the reaction Ni(CH2CHCH2)(Cp)* → Ni(CH2CHCH2)* + (Cp)* on Ni/Si-terminated NiSi(111) precovered with 2.6 Si per nm² (A = 1.16 nm²) was studied in r2SCAN+rVV10//rev-vdW-DF2 (remark: the same calculation in rev-vdW-DF2 missed its lab check on clean surfaces' barriers; DFT didn't follow the whole path), where its activation barrier from the adsorbed reactant equals 0.98 eV and its energy of the transition state relative to the gas-phase reactant equals -0.90 eV. Fluorine at the oxygen position in corundum-type gallium oxide (1E20 defects/cc, defect charge +1, free-carrier scattering off) was studied in PBEsol (partly with r2SCAN force constants) + T-matrix and Boltzmann transport (remark: the same calculation in r2SCAN missed its lab check on dopants that give free carriers), where its mean phonon-defect scattering rate from the mass change alone (1.5 THz) equals 0.00045 ns⁻¹, its mean phonon-defect scattering rate from the mass change alone (2 THz) equals 0.0014 ns⁻¹, its mean phonon-defect scattering rate from the mass change alone (3 THz) equals 0.0063 ns⁻¹, its mean phonon-defect scattering rate from the mass change alone (4 THz) equals 0.012 ns⁻¹, its mean phonon-defect scattering rate from the mass change alone (6 THz) equals 0.011 ns⁻¹ and its mean phonon-defect scattering rate from the mass change alone (8 THz) equals 1.8 ns⁻¹. Within r²SCAN, an O atom (bonded to 1 In, 1 Ga and 1 Zn; 3.64 Å from the defect) at interstitial H (charge +1; as a hydroxyl; nearest metals Ga at 2.3 Å, Ga at 2.4 Å, In at 2.6 Å, Ga at 3.0 Å and Ga at 3.0 Å) in amorphous InGaZnO4 (cooled at 3 K/ps) (remark: not checked against measurements; a learned potential made the glass; without the cell's charged background, about 0.2 eV higher per unit of positive charge; with the core hole its sign may differ) is found to have an initial-state O 1s binding-energy shift (relative to its element's mean in the defect-free film) of -0.17 eV and an initial-state O 1s binding-energy shift (relative to the same atom without the defect) of 0.07 eV. A surface O atom (bonded to H and Si, and to P of the adsorbate; donating an H bond to O; level with the adsorbate-free surface's top heavy atom) beside intact adsorbed PF5 on hydroxylated α-cristobalite SiO2(101) (single silanols, 4.9 OH/nm²) (at a coverage of 0.61/nm²) was studied in HSE06 ΔSCF on r2SCAN+rVV10 geometries (remark: its lab check passed, but had no case like this; at best metastable, as a reacted form is lower), where its core-level O 1s binding energy (from the vacuum level of the adsorbate-free surface, calibrated to one measured line) equals 539.88 eV and its core-level O 1s binding-energy shift (relative to the substrate's own line) equals 1.93 eV. Within r²SCAN, the Ta-terminated rock-salt TaN(111) / C11b MoSi2(110) junction (lower crystal first, 7:3 ratio of surface cells, max. strain 2.6%, 19° between close-packed directions of adjacent crystals) (remark: an idealized interface) is found to have a net Bader charge per area of the lower TaN of 3.7 e/nm² and a net Bader charge per area of the upper MoSi2 of -3.7 e/nm². defect complex of an oxygen vacancy and an added nitrogen atom near the a-Al2O3/a-InGaZn4O7 heterointerface (within non-crystalline InGaZn4O7, 0.2 Å from interface no. 2) was studied in HISS (remark: one site in one model; a metastable level in HSE06; the same calculation in HSE06 missed its lab check), where its transition level above valence band of amorphous InGaZn4O7 (+1/0) equals 1.44 eV and its transition level above valence band of amorphous InGaZn4O7 (0/-1) equals 2.35 eV. Within r2SCAN ΔSCF, a pair made of the oxygen self-interstitial and hafnium at the indium position in cubic indium oxide (charge -1, on the In site with 6 O at 2.13 to 2.23 Å, atom: Hf with 7 O at 2.02 to 2.34 Å, part of the defect) (remark: such values missed their lab check, which had only other elements; the frozen core may make Hf's shifts 10 to 20% too large) is found to have a core-level Hf 4f binding-energy shift (relative to Hf on In's site at charge +1) of -1.09 eV, an initial-state part of the Hf 4f shift (relative to Hf on In's site at charge +1) of -1.08 eV and a final-state (screening) part of the Hf 4f shift (relative to Hf on In's site at charge +1) of -0.01 eV. Within LDA, Mg-doped wurtzite AlN with 12.5% cation substitution and compensating N vacancies on 4.17% of N sites (zero external stress, random alloy modelled by one Al42Mg6N46 SQS) (remark: the same calculation in r2SCAN+rVV10 missed its lab check) is found to have an optical permittivity perpendicular to c of 4.81 and an optical permittivity along c of 5.18. Within r2SCAN+rVV10, a free-standing (112)-oriented anatase TiO2 film (I41/amd, 6 cation layers thick) (29 Å² surface cell, 1 × (one O swapped for 2 F) on each of the top and bottom faces) (remark: not checked against measurements) is found to have a surface energy (mean of both faces, relative to the crystal and free HF and H2O at 0 K) of 0.24 J/m2, an energy change from the bare film (per O replaced by 2 F, taking up HF and giving off H2O, negative if favorable) of -1.719 eV, a magnitude of the difference between its faces' vacuum levels of 0.01 eV and a change in ionisation energy from the bare film (from the bulk band edge, mean of both faces) of 0.61 eV. Within r2SCAN+rVV10, the reaction O-H* + SiH3Me → O-SiH2Me* + H2 (SiH3Me = methylsilane) on amorphous Al2O3 surface with an OH density of 7.2 nm⁻² (supercell area of 1.11 nm²) (remark: this method missed its lab check on barriers; a higher saddle may lie on the way; includes a surface proton's move; one patch of a glass that a learned potential made; other bonds change too; the slab has a lower form) is found to have an activation barrier (from the adsorbed state) of 0.71 eV. Within r2SCAN+rVV10 with HSE06 band edges, a cobalt interstitial defect in alpha-germanium telluride (space group R3m) (optimal growth conditions for doping, Co at -0.57 eV on a chemical-potential scale where the pure element is 0) (remark: a lower state may be missing; not checked against measurements) is found to have a formation energy with Fermi level at valence band top (charge +2) of 1.73 eV, a formation energy with Fermi level at valence band top (charge +1) of 1.50 eV, a formation energy with Fermi level at valence band top (charge 0) of 1.96 eV, a formation energy with Fermi level at valence band top (charge -1) of 2.31 eV, a formation energy with Fermi level at valence band top (charge -3) of 3.84 eV and a formation energy with Fermi level in mid gap of 1.86 eV. Within HSE06, rhenium at the silicon position in β-silicon nitride (space group P63/m) (spin-polarized, total moment 1 μB at charge state 0 and 0 μB at charge state -1) (remark: such energies were too low in their lab check) is found to have a vertical emission energy if radiative (electron capture at charge 0) of 1.64 eV, a vertical photoionization energy (electron release from charge -1) of 2.97 eV, a vertical emission energy if radiative (hole capture at charge -1) of 2.80 eV and a vertical photoionization energy (hole release from charge 0) of 4.13 eV. Within r²SCAN, an In atom (with a share of the trapped electrons; neighbours O at 2.15, 2.21, 2.24 and 2.26 Å; nearest metal Zn at 2.72 Å; 4.64 Å from the defect) at an O vacancy holding one H (charge -1; as H on metal; the missing O was bonded to 1 In, 1 Ga and 2 Zn; nearest metals Zn at 1.9 Å, Ga at 1.9 Å, In at 2.2 Å, Zn at 2.3 Å and Zn at 3.4 Å) in amorphous phase of In-Ga-Zn-O with 5:1:6 cation stoichiometry (remark: a learned potential made the glass; it may ionize in a larger cell; metals trap two of the electrons, and in HSE06 such forms are almost never as stable as charge +1) is found to have a gain of s electrons in the atom's sphere (relative to the same atom without the defect) of 0.13. Within rev-vdW-DF2, the reaction EtCpH* → (EtCp)* + H* on Al/Ir-terminated IrAl(110) (EtCpH: 1-ethylcyclopentadiene) (remark: not checked against measurements) is found to have a reaction energy (each species adsorbed separately) of 0.01 eV. Within r2SCAN+rVV10, (diisopropylamino)silane adsorbed on a full inhibitor layer of aniline (bound by aniline → C6H6N* + ½ H2; 1.9 per nm²), less one molecule per cell, on Ru (0001), bare (supercell area of 1.57 nm²) is found to have a shortest distance from the molecule's Si to the surface's Ru of 2.30 Å, a height of the precursor's Si above the undisturbed layer's top heavy atom of -0.4 Å and a net Bader charge of the adsorbed molecule of 0.27 e. CNH* → NH* + C* on Hf/N-terminated HfN(100) was studied in rev-vdW-DF2 (remark: the program warned about an electronic state; the barrier may be too low, as DFT didn't follow the whole path), where its C-N distance in the transition state (breaking bond) equals 2.26 Å, its magnitude of the transition state's imaginary frequency (rigid slab) equals 109 cm-1, its net Bader charge on the adsorbate in the transition state equals -1.47 e and its zero-point correction to the forward barrier equals -0.05 eV. subsurface interstitial Si under the Al-terminated θ-CuAl2(001) surface (1.4 Si atoms/nm², most stable site 2.15 to 4.3 Å deep) was studied in rev-vdW-DF2 (remark: a whole plane shifted sideways, so it may depend on the slab's size; metastable, as a structure with a displaced host atom lies lower), where its largest displacement of a host atom equals 1.44 Å and its strain energy of the host lattice equals 2.27 eV. A pair made of the carbon self-interstitial and boron at the carbon position in 4H-silicon carbide (space group P63mc) (most stable geometry for each charge state) was studied in r²SCAN (remark: not checked against measurements), where its lowest principal value of the elastic dipole (positive if it expands the crystal) (charge -1, Fermi level at the valence band top) equals 15.6 eV, its middle principal value of the elastic dipole (positive if it expands the crystal) (charge -1, Fermi level at the valence band top) equals 21.9 eV and its highest principal value of the elastic dipole (positive if it expands the crystal) (charge -1, Fermi level at the valence band top) equals 28.1 eV. Zr2Si (space group I4/mcm) was studied in PBEsol + defect scattering theory (remark: not checked against measurements), where its residual resistivity per at.% of excess Si (dilute limit, with Si on Zr's site as the compensating defect) equals 28.5 μΩ cm. Within harmonic transition-state theory on optB88-vdW//rev-vdW-DF2, the B2_ad → 2 B_ad step on the Si-terminated (112) slab of tetragonal WSi2 (remark: the same calculation in rev-vdW-DF2 missed its lab check on barriers; the surface itself rearranges; the barrier may be too low, as DFT didn't follow the whole path) is found to have a log10 of the forward rate constant in s⁻¹ (200 °C) of -3.9, a log10 of the forward rate constant in s⁻¹ (300 °C) of -0.9 and a log10 of the forward rate constant in s⁻¹ (400 °C) of 1.2. Within HSE06 on r2SCAN+rVV10 geometries, (Al, H) co-doped rutile TiO2 (1 Ti-site Al and 1 interstitial H in 8 f.u.) (film orientation: (101), in-plane lattice: clamped to RuO2, space group: P1, configuration: lowest in energy found) (remark: not checked against measurements; for one orientation of the dopants) is found to have a calculated band gap of 3.80 eV. gaseous MoF3Cl (name: chlorotrifluoromolybdenum) was studied in ωB97M-V//ωB97X-D3(BJ), where its Mo 4d share of the orbital emptied by vertical ionization equals 63 %, its F 2p share of the orbital emptied by vertical ionization equals 18 %, its Cl 3p share of the orbital emptied by vertical ionization equals 14 %, its share of the orbital emptied by vertical ionization that lies outside the free atoms' occupied shells equals 5 % and its root-mean-square radius of the orbital emptied by vertical ionization equals 1.4 Å. HNEt2 adsorbed on Si(100)-(2×1), with one H on each dimer atom (molecular adsorbate, areal density 0.85 nm⁻²) was studied in r2SCAN+rVV10, where its net Bader charge on the adsorbate equals 0.00 e and its vacuum level shift on adsorption equals 0.12 eV. defect complex of an oxygen vacancy and an added nitrogen atom near the a-Al2O3/a-InGa3Zn2O8 heterointerface (within non-crystalline InGa3Zn2O8, 1.1 Å from interface no. 1) was studied in HSE06 (remark: one site in one model; a metastable level; the glass itself may hold the carrier; includes a wider rearrangement of the stack; this method missed its lab check), where its transition level above valence band of amorphous InGa3Zn2O8 (+3/+2) equals 1.88 eV, its transition level above valence band of amorphous InGa3Zn2O8 (+2/+1) equals 2.43 eV and its transition level above valence band of amorphous InGa3Zn2O8 (+1/0) equals 2.42 eV.